HfMn4As2 (P42/mnm), (100) surface, 6.9 Å film by PBEsol (remark: doubtful) -> surface energy 1.9 J/m²
(1 0 0) Y2CuTe surface (Cmcm), 8.1 Å film by PBEsol -> density of states within about 0.2 eV of the Fermi level 0.968 states/eV per atom
KLaTi2O6 (Imm2), P_O (site 2 of 3), 1 in 24 by WC -> net spin moment of the cell 1 μB, largest spin moment on one atom 0.653 μB
Sn5Se5S (C2/m) by HSE06 -> theoretical band gap 0.0 eV
GaAl4BP6 (P1), v_P (q = 0) (site 4 of 6), 24-atom cell, from the pure elements by WC (remark: doubtful: it includes the strain energy of another functional's geometry) -> formation energy 3.2 eV
Ca2Ru2O7 (I41/amd), Ta_Ru, 1 in 8 by PBEsol -> substitution energy -6.6 eV
Sr3Mn2FeO9 (P3m1) by r2SCAN (remark: doubtful) -> density of states within about 0.4 eV of the Fermi level 0.215 states/eV per atom, spin polarisation near the Fermi level 54.14 %
Y4FeGe8 (Pmm2), v_Ge (q = 0) (site 4 of 8), 26-atom cell by PBEsol -> density of states within about 0.4 eV of the Fermi level 0.569 states/eV per atom, spin polarisation near the Fermi level -6.84 %, net spin moment of the cell 1.636 μB, largest spin moment on one atom 0.755 μB